Computed values

The reaction O-[C3H9Si]* + Ta(NMe2)5 → O-Ta(NMe2)4* + [C3H9Si]NMe2 (Ta(NMe2)5 = pentakis(dimethylamido)tantalum) at a full inhibitor layer of (dimethylamino)trimethylsilane (bound by SiMe3(NMe2) + H* → SiC3H9* + C2H7N; 2.8 per nm²) on amorphous SiO2 with 4.1 OH per nm² (1.45 nm² cell) was studied in HSE06-D3(BJ)//r2SCAN+rVV10 (remark: not checked against measurements; from a constrained structure, not a true saddle; one patch of a glass that a learned potential made; the slab has a lower form), where its transition-state level, with the zero of energy at the separated reactants equals 3.01 eV and its activation energy Ea referenced to the adsorbed state equals 3.73 eV.